Calculated properties

Calculations on [Zr(C$_{10}$H$_{12}$N$_2$O$_8$)(H$_2$O)$_2$]⁰(aq) (dodecahedral, singlet, ligand bound by 2 amine N and 4 carboxyl O; ligand, in any protonation state: ethylenediaminetetraacetate) with B3LYP-D4/C-PCM with no outer waters yield a highest harmonic wavenumber of 3817 cm-1.